WC gives ordered Mg₀.₅Hg₀.₅Se (P3m1) a frequency of the lowest Γ-point optical mode (negative values denote imaginary frequencies) of 35.70 cm⁻¹. DFT (r2SCAN) gives HfZrVN₃ (P3m1) ([112̄0]–[0001] shear strain: +4.5%) (remark: doubtful) an avg. NN distance rNN of 2.142 Å, a shortest Zr nearest-neighbour distance of 2.194 Å and a distance from zirconium to the furthest atom in its first coordination sphere of 2.351 Å.